DFT results

clean (110) surface of RuAl, C atom (in C4O4W; bonded to O and W, and to Ru of the surface) of reacted W(CO)6 (split into C4O4W (on Al and Ru) and 2 × CO (on Ru)), adsorbed at an areal density of 1.00/nm² by RPBE ΔSCF on r²SCAN+rVV10 geometries (remark: its lab check passed, but had no case like this; other products may be lower) -> core-level C 1s binding energy (from the Fermi level, calibrated to one measured line) 285.07 eV
TiN(001)/a-HfO2/TiN(001) (+5.2 O/nm²), N atom (bonded to 1 N at 1.38 Å and 3 Ti at 2.10 to 2.25 Å; bonded to the added N; in the electrode's outer plane) at interstitial N (1.2 Å outside the electrode's outer plane) in a stack by PBEsol ΔSCF on r²SCAN geometries (remark: atoms' shifts narrowly missed their lab check; one small model of the interface; the stack has a lower, rebuilt form; includes a wider rearrangement of the stack) -> core-level N 1s binding-energy shift (relative to the same atom without the defect) 1.32 eV, initial-state part of the N 1s shift (relative to the same atom without the defect) 1.16 eV, final-state (screening) part of the N 1s shift (relative to the same atom without the defect) 0.16 eV
substrate-free film of 2 cation layers cut parallel to (0001) from a wurtzite-type AlN crystal (P63mc), 2×2 cell, with 1 × (N³⁻ added on the positive face and N³⁻ taken off on the negative face) per 33 Å² cell, faces named by its polarization as cut by r²SCAN+rVV10 (remark: not checked against measurements; unsure, as the film's gap is nearly or fully closed in r2SCAN+rVV10; the film left that phase as it relaxed, and what it became depends on the search; the phase may yet survive in DFT; rough, as the bare film leaves this phase) -> energy change from the bare film (per pair of charges put on the faces, negative if favorable) 7.601 eV
aqueous reaction of water with the SiCN model cluster Si(OH)3-NHSi(CH3)3 that breaks the Si–N bond, extra explicit H2O: 3, medium: pure water, mechanism: associative by ωB97M-V/SMD//B3LYP-D4 (remark: this method missed its lab check) -> Gibbs energy of the reactant complex relative to the separated reactants (25 °C) 11.8 kJ/mol, Gibbs energy of the first transition state relative to the separated reactants (Si-O forms and 2 H transfers, 25 °C) 82.2 kJ/mol, Gibbs energy of the intermediate relative to the separated reactants (adduct, 25 °C) 17.7 kJ/mol, Gibbs energy of the second transition state relative to the separated reactants (Si-N breaks, 25 °C) 22.5 kJ/mol, Gibbs energy of the product complex relative to the separated reactants (25 °C) -20.6 kJ/mol
MoSi2 (molybdenum disilicide) (I4/mmm, #139), free-standing (110) slab, 1.13 nm thick,, 5 layers of atoms, upper face decorated with ordered oxygen adatoms (5.6 nm⁻²), J ∥ [1-1-1], T = 300 K by RPBE on rescaled r²SCAN geometries (remark: not checked against measurements) -> ballistic conductance per width (Fermi level shifted by -0.2 eV) 4.03 G₀/nm, ballistic conductance per width (Fermi level shifted by -0.1 eV) 3.06 G₀/nm, ballistic conductance per width (Fermi level shifted by +0.1 eV) 5.29 G₀/nm, ballistic conductance per width (Fermi level shifted by +0.2 eV) 5.82 G₀/nm
Hf0.5Zr0.5O2 in the tetragonal P42/nmc structure with Be replacing 9.38% of the cations, charge-balanced by vacancies on 4.69% of the O sites, zero external stress, random alloy modelled by one Zr15Hf14Be3O61 SQS by HSE06 on r²SCAN+rVV10 geometries (remark: not checked against measurements) -> calculated band gap (counting any defect levels) 5.41 eV
wurtzite AlN with 16.7% Sc on the cation sublattice, (0001) layer, 0% biaxial strain, one quasi-random Al40Sc8N48 structure, lowest polarization-inversion path found with no constraint on the path, 48 formula units by r²SCAN+rVV10 (remark: not checked against measurements) -> switching barrier 77.8 meV per formula unit
monoclinic hafnium oxide (P21/c, #14), substitutional Be impurity at the Hf site, 1E20 defects/cm3 of charge -2, Be shifted off its lattice site (interstitial-like, adjacent vacancy), no phonon scattering by carriers, direction-averaged by PBEsol (partly with r²SCAN force constants) + T-matrix and Boltzmann transport (remark: the same calculation in r2SCAN missed its lab check on dopants that give free carriers; the host's anharmonic force constants fit less well than usual) -> lattice thermal conductivity at 300 K (with only the defect's mass change) 12.2 W/(m K)